Computed values

Q: What does r2SCAN+SOC give for caesium hydroxide in Pnma?
A: The VB spin splitting is 0.00 meV, the valence-band linear Rashba/Dresselhaus spin-splitting coefficient is 0.00 eV Å, the magnitude of the conduction-band spin splitting is 0.00 meV and the linear spin-splitting coefficient of the conduction band is 0.00 eV Å.

Q: What does DFT-r2SCAN give for CaCuZnGe2 in I-4m2?
A: The imaginary part of the interband dielectric function at 0.5 eV is 8.1, the imaginary part of the interband dielectric function at 0.75 eV is 8.9, the imaginary part of the interband dielectric function at 1 eV is 9.7, the imaginary part of the interband dielectric function at 1.25 eV is 10, the imaginary part of the interband dielectric function at 1.5 eV is 21 and the imaginary part of the interband dielectric function at 2 eV is 16.

Task: estimate the r2SCAN+rVV10 result for Ag2MgBr4 in I-42m.
Answer: splitting of the top two valence bands 0.00 eV

Q: What does r2SCAN+U give for FeAsO2Cl in P21/m?
A: The C11 is 80.1 GPa, the C12 is 43.7 GPa, the C13 is 39.2 GPa, the C22 is 173 GPa, the C23 is 69.1 GPa and the C33 is 115 GPa.

Q: What does r2SCAN+SOC give for K2TiSi6O15 in P21?
A: The VB spin splitting is 0.00 meV and the magnitude of the conduction-band spin splitting is 1 meV.

Q: What does DFT-r2SCAN give for Ba3YbNb2O9 in P-3m1?
A: The average volume per atom is 15 Å^3/atom.

Task: estimate the DFT-r2SCAN result for TiMoCu in P4/nmm.
Answer: calculated E_gap 0.0 eV

Q: What does DFT-r2SCAN give for Ti2Co3Sn in P-3m1?
A: The titanium 3d occupation number per atom is 3.0, the centre of gravity of the occupied Ti 3d states with respect to the Fermi energy is -2.35 eV, the cobalt 3d occupation number per atom is 7.9, the centre of gravity of the occupied Co 3d states with respect to the Fermi energy is -2.41 eV, the tin 5s occupation number per atom is 1.4 and the centre of gravity of the occupied Sn 5s states with respect to the Fermi energy is -8.99 eV.

Q: What does DFT-r2SCAN give for Cu2ZnInSe4 in I-42m?
A: The imaginary part of the interband dielectric function at 0.5 eV is 15, the imaginary part of the interband dielectric function at 0.75 eV is 9.0, the imaginary part of the interband dielectric function at 1 eV is 3.9, the imaginary part of the interband dielectric function at 1.25 eV is 0.85, the imaginary part of the interband dielectric function at 1.5 eV is 0.25 and the imaginary part of the interband dielectric function at 2 eV is 0.67.

Q: What does r2SCAN+rVV10 give for CaPbI4 in C2/m?
A: The m_e* is 0.48 m_0.

Q: What does DFT-r2SCAN give for Ni6PtSb in P-6m2?
A: The average Bader volume per Ni atom is 10.7 Å³, the average Bader volume per Pt atom is 17.0 Å³ and the average Bader volume per Sb atom is 16.2 Å³.

Q: What does DFT-HSE06 give for Tl3BiTe in P21/m?
A: The calculated E_gap is 0.0 eV.

Q: What does r2SCAN+rVV10 give for CsAuPo in Pmma?
A: The ΔH_f is -0.7 eV per atom.

Q: What does r2SCAN+U+rVV10 give for MnTiF6·6H2O in R-3?
A: The V_zz(F) is 4.69 ×10²¹ V/m² and the η_Q(F) is 0.44.

Q: What does DFT-r2SCAN give for Ir2SnGe in Pmmn?
A: The imaginary part of the interband dielectric function at 3 eV is 9.7 and the imaginary part of the interband dielectric function at 5 eV is 12.

Task: estimate the r2SCAN+rVV10 result for SrGa2Te2Se2 in Cccm.
Answer: NN Ga–Se separation 2.42 angstrom, NN Ga–Te separation 2.63 angstrom and NN Sr–Se separation 3.35 angstrom

Q: What does DFT-HSE06 give for ZnNiSnO4 in Imma?
A: The calculated E_gap is 2.6 eV.

Q: What does DFT-r2SCAN give for Zr5TaSi4 in P4/m?
A: The first-neighbor distance r(Si–Si) is 2.44 angstrom, the NN Zr–Si separation is 2.73 angstrom and the NN Ta–Si separation is 2.75 angstrom.

Task: estimate the DFT-r2SCAN result for Ti3GaCN in P-3m1.
Answer: bulk modulus B 182 GPa

Q: What does DFT-r2SCAN give for YRuIn2 in Cmcm?
A: The intensity reflection coefficient at 450 nm is 56 %, the intensity reflection coefficient at 550 nm is 49 %, the intensity reflection coefficient at 633 nm is 49 % and the intensity reflection coefficient at 650 nm is 49 %.

Task: estimate the DFT-r2SCAN result for Y3MnS6 in Cmc21.
Answer: dE_g/dP -9.0 meV/GPa, calculated V(dE_g/dV) 0.61 eV, calculated V(∂E_g^dir/∂V) 0.71 eV, d(log moment)/d(log volume) 0.22 and bulk modulus 67.4 GPa

Q: What does DFT-r2SCAN give for ZrNi5B2 in Immm?
A: The real part of the dielectric function at 633 nm is -7.2 and the imaginary part of the dielectric function at 633 nm is 26.

Q: What does DFT-r2SCAN give for Zr5Sb3P in P63/mcm?
A: The phosphorus 3p occupation number per atom is 3.7 and the centre of gravity of the occupied P 3p states with respect to the Fermi energy is -4.28 eV.

Task: estimate the DFT-r2SCAN result for La4Ni2Ag5 in P2/m.
Answer: silver 4d occupation number per atom 9.8 and centre of gravity of the occupied Ag 4d states with respect to the Fermi energy -5.19 eV

Q: What does r2SCAN+U+rVV10 shifted to the HSE06 gap give for Na2PbVCl8 in P2/m?
A: The refractive index for 589 nm light polarised parallel to the b-axis is 1.19, the RI at 589 nm (vibration direction 33° from a) is 1.63 and the n(589 nm) at 31° from c is 2.00.

Q: What does r2SCAN+U give for Fe5Sb(PO4)6 in P1?
A: The magnetic moment is 0.1 μ_B/atom.

Q: What does r2SCAN+U give for CsK2Fe3(P2O7)2Cl in P-1?
A: The C24 is 2.5 GPa, the C25 is 3.2 GPa, the C26 is 9.1 GPa, the C34 is 4.1 GPa, the C35 is -5.2 GPa and the C36 is -4.4 GPa.

Q: What does DFT-r2SCAN give for YRhH6 in R-3m?
A: The m_e* in the ab plane is 0.54 m_0 and the electron effective mass along [001] is 0.56 m_0.

Q: What does DFT-r2SCAN give for NiZnBi in P21/m?
A: The bismuth 6p occupation number per atom is 3.5 and the centre of gravity of the occupied Bi 6p states with respect to the Fermi energy is -3.45 eV.

Task: estimate the r2SCAN shifted to the HSE06 gap result for BaCaTi2O6 in Amm2.
Answer: optical absorption edge at 1 μm⁻¹ (direct transitions only) 4.41 eV, calculated excess of the optical onset over the energy gap 0.75 eV, optical absorption edge at 10 μm⁻¹ (direct transitions only) 4.45 eV, α_dir(589 nm) 0.00 per μm and ideal solar cell efficiency for a 0.5 μm thick absorber with direct absorption only 0.0 %

Task: estimate the r2SCAN+rVV10 result for Sr6Te5 in C2/m.
Answer: tellurium 5s occupation number per atom 1.8, occupied Te 5s band center relative to the valence band maximum -11.59 eV, tellurium 5p occupation number per atom 5.4 and occupied Te 5p band center relative to the valence band maximum -3.18 eV

Task: estimate the r2SCAN shifted to the HSE06 gap result for CuIrTaO6 in P42nm.
Answer: RI at 589 nm (polarization ⊥ c) 2.80 and n (E ∥ c, λ = 589 nm) 2.89